Simulation summary

The (100) facet of CoTi2Si2 (No. 127) (d_slab = 8.8 Å) was studied in r²SCAN, where its DOS within ~0.2 eV of EF equals 0.530 states/eV per atom. The (010) surface of La5NiTe2 (Pbam) (6.3 Å film) was studied in PBEsol, where its DOS within ~0.2 eV of EF equals 1.196 states/eV per atom. A thin film exposing the (111) face of molybdenum dioxide (MoO2) (approximately 8 Å thick, with Se on the outermost O sites) was studied in r²SCAN, where its DOS within ~0.2 eV of EF equals 0.530 states/eV per atom, its near-EF spin polarization equals 1.09 % and its max. atomic spin moment ms equals 1.742 Bohr magnetons. The (11-20) facet of Ti2InN (No. 160) (d_slab = 7.6 Å) was studied in r2SCAN+SOC, where its DOS within ~0.2 eV of EF equals 0.704 states/eV per atom. Within HSE06, HfTiSi (No. 189) is found to have a DOS within ~0.2 eV of EF of 0.344 states/eV per atom. The (100) surface of Ca2Pt2In (C2/c) (9.7 Å film) was studied in r²SCAN, where its DOS within ~0.2 eV of EF equals 0.485 states/eV per atom. Within OFR2, the (110) facet of FeAs4 (No. 12) (d_slab = 10.5 Å) is found to have a DOS within ~0.2 eV of EF of 0.322 states/eV per atom. Ti2In3 (No. 83) was studied in HSE06, where its DOS within ~0.2 eV of EF equals 0.445 states/eV per atom.